Compound & Case & Method & Remark & E_seg^FS, interstitial solute from bulk Al₃Sc to the Al₃Sc fracture surface (negative = bound) [eV] \\
\hline
interstitial carbon at the coincidence boundary between Al₃Sc(111) and the Ta-terminated (0001) surface of WC-type TaN & areal solute density 1/0.87 nm⁻², commensurate 1:4 surface cells, θ = 0°, ε(TaN) = -1.6%, -1.6% & DFT-r2SCAN & not checked against measurements; an idealized interface, with no sites tried inside the TaN; a lower, rearranged form isn't counted; the host has moments that may be an artifact; the conductor would break within itself first & -0.65 \\